r²SCAN+rVV10 gives one triplet O2 molecule in amorphous Y₂Si₂O₇ network (static, min.-energy site, 1 cell, d(center–nearest atom) = 2.44 Å in pristine glass, min. contact d(O···Y) = 2.51 Å) (remark: a learned potential made the glass; the search can miss sites where the gas takes an electron or reacts) a Bader charge of the molecule of -0.14 e, a share of the free molecule's spin that stays on it of 0.93, a bond length in the molecule of 1.233 Å, a largest displacement of an atom of the glass of 0.13 Å and a strain energy of the glass of 0.13 eV.